Crystal & Symmetry & System & Method & Remark & Result \\
\hline
V-doped 4H-SiC (P6₃mc, 3.0×10²¹ cm⁻³, 6.25% of Si sites substituted) & - & periodic array of neutral dopants, site beside 4 C (quasi-cubic), at the undoped r2SCAN lattice, no spin-orbit coupling & DFT-r2SCAN & not checked against measurements & mean energy of the lowest majority-spin V d level in the conduction band (above the valence band edge) 3.06 eV; bottom of the lowest majority-spin V d level in the conduction band (above the valence band edge) 2.43 eV; top of the lowest majority-spin V d level in the conduction band (above the valence band edge) 3.55 eV; filling of the lowest majority-spin V d level in the conduction band 0.0 %; share on V of the lowest majority-spin V d level in the conduction band 61 % \\
the aqueous cleavage of the Si-O bond of SiF3-OSi(NH2)3 (a cluster model of silicon oxynitride) by H3PO4 & - & 3 further explicit waters, etchant at 1 mol/L, associative path & LC-ωPBE-D3(BJ)/SMD//B3LYP-D4 & this method missed its lab check & Gibbs energy of the reactant complex relative to the separated reactants (25 °C) -6.4 kJ/mol; Gibbs energy of the first intermediate relative to the separated reactants (adduct, 25 °C) -33.4 kJ/mol; Gibbs energy of the second transition state relative to the separated reactants (Si-O forms, 25 °C) -9.6 kJ/mol; Gibbs energy of the second intermediate relative to the separated reactants (adduct, 25 °C) -37.4 kJ/mol; Gibbs energy of the third transition state relative to the separated reactants (2 H transfers, 25 °C) -33.2 kJ/mol; Gibbs energy of the third intermediate relative to the separated reactants (adduct, 25 °C) -41.2 kJ/mol \\
HfB2 & P6/mmm & Ni migration by the vacancy mechanism, on Hf's site, paired with a vacancy of Hf & DFT-r2SCAN & not checked against measurements; may not be converged with the cell's size & solute-vacancy binding energy (positive if they attract) -0.35 eV \\
amorphous In-Ga-Zn oxide (In:Ga:Zn = 5:1:6) & - & Ga atom (bonded to 4 O; 3.09 Å from the defect) at interstitial H (charge -1; as H on metal; nearest metals Zn at 1.6 Å, In at 2.6 Å, Zn at 2.7 Å, Ga at 3.1 Å and Zn at 3.1 Å) & DFT-r2SCAN & such values missed their lab check; a learned potential made the glass; usually not the lowest form at this charge; includes a lasting rearrangement of the glass & quadrupole coupling C_Q of ⁷¹Ga 6.4 MHz; field-gradient asymmetry η 0.59 \\
the gas-phase protolysis SiBr2F2 + HF → SiBrF3 + HBr & - & - & ωB97X-D3(BJ) & - & reaction entropy at 298 K and 1 bar -1.5 J/(mol K); zero-point contribution to the reaction enthalpy -3.6 kJ/mol \\
the second intermediate in the aqueous cleavage of the Si-Si bond of Si(OH)F-Si on an edge of a ten-atom cage cut from silicon and capped with H, as on a (100) face (a cluster model of silicon) by water (helped by NH3) & - & 3 further explicit waters, etchant at 1 mol/L, associative path; at this point: with the bond broken and a new group on the center & ωB97M-V/SMD//B3LYP-D4 & - & intrinsic atomic orbital charge on the central Si 1.59 e; intrinsic atomic orbital charge on the leaving Si -0.41 e \\
the reaction (CH3)3CNH2* → CH3C(CH2)(CH3)NH2* + H* on Ir(111) precovered with 1.9 (Cp) per nm² & - & 1.61 nm² cell & harmonic transition-state theory on RPBE//rev-vdW-DF2 & the layer has a lower arrangement that the search missed; any barrier to entering the layer is left out; may be too fast, as any rise to the separated fragments isn't counted & log10 of the reaction probability per collision from the gas (300 °C, if the layer doesn't block it) -15.7 \\
diamond cubic Si & - & Au(Si)–Naᵢ center, in its lowest form at each charge & DFT-HSE06 & - & relaxation volume (charge -1, Fermi level at the valence band top) 17.3 Å³; relaxation volume (charge -1, Fermi level at the conduction band bottom) 20.1 Å³; slope of the formation energy with tensile biaxial strain in the (001) plane (charge -1, Fermi level at the valence band top, minimum over orientations) -134 meV/%; slope of the formation energy with tensile biaxial strain in the (001) plane (charge -1, Fermi level at the valence band top, maximum over orientations) -130 meV/%; slope of the formation energy with tensile strain under uniaxial stress along [110] (charge -1, Fermi level at the valence band top, minimum over orientations) -96 meV/%; slope of the formation energy with tensile strain under uniaxial stress along [110] (charge -1, Fermi level at the valence band top, maximum over orientations) -30 meV/% \\
reaction VF₅(cr) = VF₅(g) & - & chain structure, space group Pnma, 8 formula units per primitive cell & r2SCAN+rVV10//rev-vdW-DF2 & the same calculation in rev-vdW-DF2 missed its lab check on differences between like compounds & sublimation enthalpy at 298 K 60.9 kJ/mol \\
reduced-density amorphous InGaZnO₄ (ρ = 4.75 g cm⁻³) & - & O atom (of a hydroxyl; neighbours Ga at 1.87 Å (which has 4 O), Ga at 1.90 Å (4 O); H at 1.000 Å; 1.0 Å from the defect) at interstitial H (charge +1; as a hydroxyl; nearest metals Ga at 2.5 Å, Ga at 2.5 Å, Zn at 2.6 Å, In at 2.9 Å and In at 3.2 Å), 1 eV broadening, energy scale calibrated to ZnO's measured peak & LAK with a full core hole on r2SCAN geometries & not checked against measurements; a learned potential made the glass; the structure isn't a minimum in HSE06 & peak cross-section of the O K-edge absorption (the only peak) 1.59 Mb \\
zinc-blende InP & - & Beᵢ migration, path: the lowest for long-range travel, charge +2 & DFT-HSE06 & a rival form or path lies close; the same calculation in r2SCAN missed its lab check & lowest principal value of the saddle's elastic dipole less the ground state's orientation average (positive if it expands the crystal) -4.0 eV; middle principal value of the saddle's elastic dipole less the ground state's orientation average (positive if it expands the crystal) -3.1 eV; highest principal value of the saddle's elastic dipole less the ground state's orientation average (positive if it expands the crystal) 4.4 eV \\
HfZrO4 & Pc & interstitial N, net spin 1 μB at charge -2 and 0 μB at charge -3 & DFT-r2SCAN & one charge is never the lowest (negative U); the same atoms are lower as another defect; such energies were too low in their lab check & vertical emission energy if radiative (electron capture at charge -2) 0.86 eV; vertical photoionization energy (electron release from charge -3) 3.73 eV \\